Calculated properties

crystal; symmetry; system; theory; remark; result
IrMg₃Zn₈; P3m1; neutral antisite Zn on the Mg sublattice (next to 1 Ir, 3 Mg and 12 Zn), 36-atom cell, from the pure elements; optPBE-vdW; doubtful: it includes the strain energy of another functional's geometry; E_form 0.7 eV
PdZn3; I4/mmm; (100) surface, 3.8 Å film; optB88-vdW; -; theoretical band gap 0.0 eV
BaCoFeP₂; I4̄m2; -; PET-OMat-S (machine-learned potential); -; E_f -0.9 eV/atom
Fe6Co2PtNi; P4mm; -; optPBE-vdW; doubtful: it includes the strain energy of another functional's geometry; E_f 0.0 eV/atom